1. hexagonal Pd10YNa (P6/mmm), +1.6% uniaxial deformation along [0001], cell otherwise fixed: SevenNet-l3i5 (machine-learned potential) strain-induced change in total energy 3.458 meV/atom, uniaxial stress (+ tensile, − compressive) 3.694 GPa
2. orthorhombic tantalum(V) oxide (Pmm2), (001) biaxial strain, ε = -1%: PET-OMAD-S+D3(BJ) (machine-learned potential) strain-induced change in total energy 2.840 meV/atom, mean biaxial stress (tension positive) -3.715 GPa
3. quartz (silicon dioxide) (P3_221), (0001) biaxial strain, ε = +2.4%: Tersoff (force field) strain-induced change in total energy 5.173 meV/atom, mean biaxial stress (tension positive) 2.517 GPa
4. trigonal Na6S5O (P31m), (0001) biaxial strain, ε = +3.6%: PET-OMAD-S (machine-learned potential) strain-induced change in total energy 10.16 meV/atom, mean biaxial stress (tension positive) 2.067 GPa
5. InGaSeTe (Cm), -0.5% biaxial strain in the (100) plane: MACE-MPA-0 (machine-learned potential) strain-induced change in total energy 0.382 meV/atom, mean biaxial stress (tension positive) -0.470 GPa
6. Sn3Ge3N8 (R3), -1.6% biaxial strain in the (0001) plane: PET-OMat-S (machine-learned potential) strain-induced change in total energy 5.120 meV/atom, mean biaxial stress (tension positive) -3.826 GPa
7. monoclinic Zn3Cd4MgO8 (Pm), +1.2% axial strain in the [001] direction: DFT-PBEsol strain-induced change in total energy 0.466 meV/atom, uniaxial stress (+ tensile, − compressive) 0.943 GPa
8. AlBNAs (R3m), -1.5% biaxial strain in the (10-10) plane: PET-OMat-S (machine-learned potential) strain-induced change in total energy 5.950 meV/atom, mean biaxial stress (tension positive) -5.286 GPa
9. Al2PAs (R3m), +3% uniaxial strain along [0001]: DFT-PBE strain-induced change in total energy 8.141 meV/atom, uniaxial stress (+ tensile, − compressive) 3.919 GPa
10. cubic boron arsenide (F-43m), (001) biaxial strain, ε = -1.6%: DFT-PBE strain-induced change in total energy 7.052 meV/atom, mean biaxial stress (tension positive) -5.101 GPa
11. monoclinic Co6Fe5Ti (P2/m), shear strain of +0.75% between the [001] and [010] directions: MACE-MPA-0 (machine-learned potential) strain-induced change in total energy 0.278 meV/atom, shear stress 0.992 GPa
12. rhombohedral Zn7S4Se3 (R3m), +1.5% biaxial (0001) strain at constant perpendicular cell length: DFT-PBE strain-induced change in total energy 4.429 meV/atom, mean biaxial stress (tension positive) 2.116 GPa
13. trigonal GaBN2 (P3m1), (0001) biaxial strain, ε = +0.8%: DFT (r2SCAN) strain-induced change in total energy 1.635 meV/atom, mean biaxial stress (tension positive) 4.208 GPa
14. trigonal ZnCd2MgS4 (P3m1), (0001) biaxial strain, ε = +1.5%: PET-OMAD-S (machine-learned potential) strain-induced change in total energy 3.187 meV/atom, mean biaxial stress (tension positive) 1.481 GPa
15. monoclinic Co4Mn3WP4 (Pm), (100) biaxial strain, ε = +2.25%: SevenNet-0 (machine-learned potential) strain-induced change in total energy 6.488 meV/atom, mean biaxial stress (tension positive) 3.961 GPa
16. MoWS4, sheet, +3.2% uniaxial strain along the shortest lattice vector, other dimensions fixed: PET-OMat-S+D3(BJ) (machine-learned potential) strain-induced change in total energy 11.24 meV/atom, in-plane uniaxial stress (+ tensile, − compressive) 3.759 N/m
17. trigonal titania (P3_221), (0001) biaxial strain, ε = +2.4%: DFT-PBE strain-induced change in total energy 4.996 meV/atom, mean biaxial stress (tension positive) 1.689 GPa
18. orthorhombic AlCuNBr (I2_12_12_1), (001) biaxial strain, ε = +0.8%: PET-MAD-S 1.6 (machine-learned potential) strain-induced change in total energy 1.318 meV/atom, mean biaxial stress (tension positive) 1.585 GPa
19. In4NPAs2 (Cm), +2% biaxial strain in the (001) plane, other dimensions held: DFT-PBE strain-induced change in total energy 8.323 meV/atom, mean biaxial stress (tension positive) 2.557 GPa
20. orthorhombic MoNb (Cmmm), shear strain of +5.4% between the [010] and [001] directions: MACE-MPA-0 (machine-learned potential) strain-induced change in total energy 20.34 meV/atom, shear stress 7.021 GPa
21. ScBi2GaO6 (R3), -1.5% uniaxial strain along [0001], other dimensions held: MACE-MPA-0 (machine-learned potential) strain-induced change in total energy 1.302 meV/atom, uniaxial stress (+ tensile, − compressive) -2.045 GPa
22. CoSe (P63/mmc), +0.5% uniaxial strain along [0001]: CHGNet 0.3.0 (machine-learned potential) (remark: doubtful: it relaxed to a cell whose proportions differ from the given one's by over 8%) strain-induced change in total energy 0.175 meV/atom, uniaxial stress (+ tensile, − compressive) 0.794 GPa
23. monoclinic NaOH (P21/m), +2.25% biaxial strain in the (010) plane, other dimensions held: DFT-PBEsol strain-induced change in total energy 1.697 meV/atom, mean biaxial stress (tension positive) 1.490 GPa
24. TiWO5 (Pmn21), -2% uniaxial strain along [010]: DFT-PBE strain-induced change in total energy 2.707 meV/atom, uniaxial stress (+ tensile, − compressive) -3.469 GPa
25. tetragonal Rb4HCl3 (P4/mmm), (100) biaxial strain, ε = -0.5%: DFT-PBEsol strain-induced change in total energy 0.245 meV/atom, mean biaxial stress (tension positive) -0.145 GPa
26. rhombohedral SnSi4 (R3m), (0001) biaxial strain, ε = -1.2%: SevenNet-0 (machine-learned potential) strain-induced change in total energy 2.605 meV/atom, mean biaxial stress (tension positive) -1.541 GPa
27. orthorhombic AlBN2 (Pmc2_1), +2% axial strain in the [100] direction: CHGNet 0.3.0+D3(BJ) (machine-learned potential) strain-induced change in total energy 3.145 meV/atom, uniaxial stress (+ tensile, − compressive) 5.805 GPa
28. K3Ca2SbO6 (Fddd), -3.6% uniaxial strain along [010]: MACE-MPA-0+D3(BJ) (machine-learned potential) strain-induced change in total energy 8.541 meV/atom, uniaxial stress (+ tensile, − compressive) -5.344 GPa
29. GeSi2 (C2/m), +3% uniaxial strain along [100], other dimensions held: SevenNet-l3i5 (machine-learned potential) strain-induced change in total energy 7.675 meV/atom, uniaxial stress (+ tensile, − compressive) 3.739 GPa
30. zinc-blende indium(III) phosphide (F-43m), (001) biaxial strain, ε = +1%: PET-OMat-S (machine-learned potential) strain-induced change in total energy 1.273 meV/atom, mean biaxial stress (tension positive) 0.781 GPa
31. NiAuSn8 (C222), -2.4% biaxial strain in the (100) plane: SevenNet-l3i5 (machine-learned potential) strain-induced change in total energy 4.458 meV/atom, mean biaxial stress (tension positive) -1.233 GPa
32. monoclinic Zn4MgO5 (C2/m), (001) biaxial strain, ε = -0.5%: DFT (r2SCAN) strain-induced change in total energy 0.450 meV/atom, mean biaxial stress (tension positive) -1.500 GPa